Simulation summary

S vacancy plus O close to the interface between amorphous HfO₂ and a WS₂ monolayer, distance to interface 1 = 1.5 Å, in 1L-WS₂ | r2SCAN+rVV10 (remark: one site in one model; shallow levels aren't counted) | stable charge state q for all Fermi levels in the gap of the WS₂ monolayer: 0.00 e